Q: What does r²SCAN + Boltzmann transport with a constant relaxation time give for NiHfP (Pnma, No. 62) (crystal structure from r2SCAN, cell edges b, a, c in order of increasing length) (remark: this method missed its lab check on Hall coefficients for a constant mean free path; a component's sign depends on the scattering that is assumed)?
A: The low-field ordinary Hall constant at 295 K for a field applied along the a direction (positive if hole-like) is 2.27 ×10⁻¹⁰ m³/C, the ordinary low-field Hall coefficient R_H for B ∥ b at 295 K (negative for electrons) is -0.325 ×10⁻¹⁰ m³/C, the ordinary weak-field Hall coefficient at 295 K with the field along the c axis (negative for electron-like carriers) is 5.88 ×10⁻¹⁰ m³/C and the ordinary Hall effect (OHE) coefficient averaged over orientations at 295 K (weak field, negative for electrons) is 2.61 ×10⁻¹⁰ m³/C.

Q: What does PBEsol + Boltzmann transport with a constant relaxation time give for Ni₂TaTe₂ (Pnma, No. 62) (crystal structure from r2SCAN, cell edges b, a, c in order of increasing length) (remark: the same calculation in r2SCAN missed its lab check on Hall coefficients for a constant mean free path; without dispersion, so weakly bound layers or chains may lie too far apart; the mean Hall coefficient's sign depends on the scattering that is assumed; so anisotropic that a polycrystal's value can lie far from the mean; numerically unsure, as it hardly conducts in one direction)?
A: The low-field ordinary Hall constant at 295 K for a field applied along the a direction (positive if hole-like) is 2.77 ×10⁻¹⁰ m³/C, the ordinary low-field Hall coefficient R_H for B ∥ b at 295 K (negative for electrons) is -4.32 ×10⁻¹⁰ m³/C, the ordinary weak-field Hall coefficient at 295 K with the field along the c axis (negative for electron-like carriers) is 7.37 ×10⁻¹⁰ m³/C and the ordinary Hall effect (OHE) coefficient averaged over orientations at 295 K (weak field, negative for electrons) is 1.94 ×10⁻¹⁰ m³/C.

Task: estimate the LAK + Boltzmann transport with a constant mean free path result for Ga₂PdY (Cmcm, No. 63) (DFT-r2SCAN optimised structure, a_0 < c_0 < b_0) (remark: the same calculation in r2SCAN missed its lab check).
Answer: low-field ordinary Hall constant at 295 K for a field applied along the a direction (positive if hole-like) 3.18 ×10⁻¹⁰ m³/C, ordinary low-field Hall coefficient R_H for B ∥ b at 295 K (negative for electrons) 5.60 ×10⁻¹⁰ m³/C, ordinary weak-field Hall coefficient at 295 K with the field along the c axis (negative for electron-like carriers) 3.57 ×10⁻¹⁰ m³/C and ordinary Hall effect (OHE) coefficient averaged over orientations at 295 K (weak field, negative for electrons) 4.12 ×10⁻¹⁰ m³/C

Q: What does PBEsol + Boltzmann transport with a constant mean free path give for HfSiSe (P4/nmm) (r2SCAN structure) (remark: the same calculation in r2SCAN missed its lab check; so anisotropic that a polycrystal's value can lie far from the mean)?
A: The low-field ordinary Hall constant at 295 K for a field applied along the a direction (positive if hole-like) is -30.9 ×10⁻¹⁰ m³/C, the ordinary weak-field Hall coefficient at 295 K with the field along the c axis (negative for electron-like carriers) is 1.65 ×10⁻¹⁰ m³/C and the ordinary Hall effect (OHE) coefficient averaged over orientations at 295 K (weak field, negative for electrons) is -20.1 ×10⁻¹⁰ m³/C.

Q: What does HSE06 + Boltzmann transport with a constant mean free path give for heazlewoodite (trinickel disulfide) (DFT-r2SCAN optimised crystal structure) (remark: the same calculation in r2SCAN missed its lab check)?
A: The low-field ordinary Hall constant at 295 K for a field applied along the a direction (positive if hole-like) is -1.24 ×10⁻¹⁰ m³/C, the ordinary weak-field Hall coefficient at 295 K with the field along the c axis (negative for electron-like carriers) is -1.44 ×10⁻¹⁰ m³/C and the ordinary Hall effect (OHE) coefficient averaged over orientations at 295 K (weak field, negative for electrons) is -1.30 ×10⁻¹⁰ m³/C.

Task: estimate the HSE06 + Boltzmann transport with a constant relaxation time result for NiMgGe (Pnma, No. 62) (crystal structure from r2SCAN, cell edges b, a, c in order of increasing length) (remark: the same calculation in r2SCAN missed its lab check on Hall coefficients for a constant mean free path; the mean Hall coefficient's sign depends on the scattering that is assumed; so anisotropic that a polycrystal's value can lie far from the mean).
Answer: low-field ordinary Hall constant at 295 K for a field applied along the a direction (positive if hole-like) 2.24 ×10⁻¹⁰ m³/C, ordinary low-field Hall coefficient R_H for B ∥ b at 295 K (negative for electrons) 0.423 ×10⁻¹⁰ m³/C, ordinary weak-field Hall coefficient at 295 K with the field along the c axis (negative for electron-like carriers) 1.21 ×10⁻¹⁰ m³/C and ordinary Hall effect (OHE) coefficient averaged over orientations at 295 K (weak field, negative for electrons) 1.29 ×10⁻¹⁰ m³/C

Task: estimate the r²SCAN+SOC + Boltzmann transport with a constant mean free path result for RuHfSi (Ima2, No. 46) (relaxed using the r2SCAN functional, c the shortest axis and b the longest) (remark: the same calculation in r2SCAN missed its lab check; so anisotropic that a polycrystal's value can lie far from the mean).
Answer: low-field ordinary Hall constant at 295 K for a field applied along the a direction (positive if hole-like) 13.8 ×10⁻¹⁰ m³/C, ordinary low-field Hall coefficient R_H for B ∥ b at 295 K (negative for electrons) 4.19 ×10⁻¹⁰ m³/C, ordinary weak-field Hall coefficient at 295 K with the field along the c axis (negative for electron-like carriers) -0.822 ×10⁻¹⁰ m³/C and ordinary Hall effect (OHE) coefficient averaged over orientations at 295 K (weak field, negative for electrons) 5.71 ×10⁻¹⁰ m³/C

Q: What does LAK + Boltzmann transport with a constant mean free path give for InNiY (P6̄2m, No. 189) (DFT-r2SCAN optimised crystal structure) (remark: the same calculation in r2SCAN missed its lab check; so anisotropic that a polycrystal's value can lie far from the mean)?
A: The low-field ordinary Hall constant at 295 K for a field applied along the a direction (positive if hole-like) is 1.04 ×10⁻¹⁰ m³/C, the ordinary weak-field Hall coefficient at 295 K with the field along the c axis (negative for electron-like carriers) is 4.82 ×10⁻¹⁰ m³/C and the ordinary Hall effect (OHE) coefficient averaged over orientations at 295 K (weak field, negative for electrons) is 2.30 ×10⁻¹⁰ m³/C.